DFT results

Task: estimate the hybrid DFT (HSE06) result for intermetallic W2V3MoCr2 [I4mm].
Answer: V/N 13.5 Å³ per atom